Calculated properties

Eu8O9Br2 [P-3m1] by PBE => maximum local moment m_max 6.48 Bohr magnetons, μ_0M_s 0.00 T, magnitude of the spin polarization at the Fermi level 0.0 %
LaMnO3 [R-3c] by r2SCAN+U => maximum local moment m_max 3.72 Bohr magnetons, μ_0M_s 0.77 T, magnitude of the spin polarization at the Fermi level 100 %, energy change from FM to the most stable non-FM ordering 108 meV per magnetic atom; vs lab value: LaMnO3 (orthorhombic, Pnma): ordered moment 3.7 μB (for Mn, 4.2 K)
Rb2InCrCl6 [P21/c] by r2SCAN+U => maximum local moment m_max 2.86 Bohr magnetons, μ_0M_s 0.00 T, energy change from FM to the most stable non-FM ordering -11 meV per magnetic atom
KFe2F6 [P4/nmm] by r2SCAN+U => maximum local moment m_max 4.03 Bohr magnetons, μ_0M_s 0.09 T, energy change from FM to the most stable non-FM ordering -87 meV per magnetic atom
EuNbO4 [P2/c] by r²SCAN (remark: the magnetic order is undecided) => maximum local moment m_max 5.95 Bohr magnetons, μ_0M_s 0.00 T, energy change from FM to the most stable non-FM ordering 0.0 meV per magnetic atom
V2FeC2 [Cmcm] by r²SCAN => maximum local moment m_max 1.88 Bohr magnetons, μ_0M_s 0.49 T, magnitude of the spin polarization at the Fermi level 37 %, energy change from FM to the most stable non-FM ordering 22.4 meV per magnetic atom
FeCoGaGe [F-43m] by r²SCAN => maximum local moment m_max 1.73 Bohr magnetons, μ_0M_s 0.00 T, magnitude of the spin polarization at the Fermi level 0.0 %, energy change from FM to the most stable non-FM ordering -186 meV per magnetic atom
EuCO3 [Pmmn] by r2SCAN+rVV10 => maximum local moment m_max 6.79 Bohr magnetons, μ_0M_s 1.45 T, energy change from FM to the most stable non-FM ordering 2 meV per magnetic atom